With HSE06, we obtain for Cl6 Rb1 Sr1 U1 (#163) a calculated band gap E<sub>g</sub> of 3.3 eV.
Calculations on O2 Ti3 (#167) with HSE06 yield a calculated band gap E<sub>g</sub> of 0.0 eV.
Calculations on In3 Te8 Ti1 Y3 (#166) with HSE06 yield a calculated band gap E<sub>g</sub> of 0.0 eV.
With GW (G0W0@r²SCAN), we obtain for tetragonal BaTiO<sub>3</sub> (#99) a calculated band gap E<sub>g</sub> of 3.5 eV. As measured, it has a band gap of 3.3 eV (tetragonal).